DFT results

Within rev-vdW-DF2//r²SCAN+rVV10, the reaction O-H* + O-TiCl3* → (O)2TiCl2* + HCl (later ligand exchange; following O-H* + TiCl4 → O-TiCl3* + HCl; the grafted Ti is bonded to one O and two OH of the surface) on hydroxylated hexagonal La2O3(0001) (10.0 OH nm⁻²) (A = 1.20 nm² per surface cell) (remark: not checked against measurements) is found to have a reaction energy (to the separated products) of 1.28 eV.
The reaction OH* + EtOH → OEt* + H2O (surface group's replacement) on hydroxylated wurtzite ZnO(0001), with 5.6 bridging OH per nm² (1.08 nm² cell) was studied in HSE06-D3(BJ)//r²SCAN+rVV10 (remark: not checked against measurements; the polar slab has an unscreened field), where its reaction energy (from the separated reactants to the separated products, at the best site found) equals -0.23 eV.
BH3* dissociation to BH2* + H* on F/Ru(0001) with 11.8 F atoms/nm² (in-plane cell area 1.02 nm²) was studied in optB88-vdW//rev-vdW-DF2 (remark: not checked against measurements), where its reaction energy (each species adsorbed separately) equals 0.27 eV.
surface decomposition of SiBrCH3* to SiCH3* + Br* on the Si termination of Mo5Si3(110) was studied in rev-vdW-DF2 (remark: not checked against measurements), where its reaction energy (each species adsorbed separately) equals -0.51 eV.